Simulation summary

Compound, Case, Method, Remark, Result
gaseous Y(vinyl)3, name: trivinylyttrium, binary-encounter-Bethe (BEB) theory on Hartree-Fock orbitals with an ωB97M-V threshold, not checked against measurements, σ_max (total electron-impact ionization) 19.2 Å²; electron energy at which the ionization cross section peaks 70 eV
amorphous Ga-Zn mixed oxide with a molar Ga-to-Zn ratio of 1:5, "Zn atom (bonded to 4 O; 3.79 Å from the defect) at an O vacancy (charge 0; the missing O was bonded to 4 Zn; nearest metals Zn at 1.6 Å, Zn at 1.7 Å, Zn at 1.7 Å, Zn at 2.0 Å and Zn at 3.1 Å)", HSE06 on r2SCAN geometries, "such values missed their lab check; a learned potential made the glass; the sign means little, as η is near 1", C_Q(⁶⁷Zn) 19.6 MHz